## GaAlPN (space group Pmm2)
BLYP results
volume per atom: 16.4 Å³/atom

## B4AlSb3As2 (space group Imm2)
DFT (PBEsol) results
volume per atom: 17.6 Å³/atom

## TaVNi2Al2 (space group P-4m2)
vdW-DF3-opt2 results
minimum optical phonon frequency ω_min at the Γ point (imaginary modes negative): 135.4 cm⁻¹

## Sb2S2Se (space group R-3m)
PBEsol+D3(BJ) results
electron band mass: 0.19 m_0

## Ga4Al3PAs6 (space group R3m), -1.5% uniaxial deformation along [0001]
DD-r²SCANH results
calculated Eg (direct): 1.839 eV

## NaLi2AgI4 (space group I-42m)
DFT (r2SCAN) results
static dielectric constant ε0: 5.0

## CoIr3 (space group P4/mmm)
LDA (VWN) results
N(E) within ~0.4 eV of EF: 1.363 states/eV per atom
largest local spin magnetic moment μ_spin: 0.570 μB

## In3GaAs4 (space group P-4m2), +1.5% biaxial strain in the (110) plane, other dimensions held
PET-OMAD-S (machine-learned potential) results
remark: without LO-TO splitting
ω_max(Γ): 230 cm⁻¹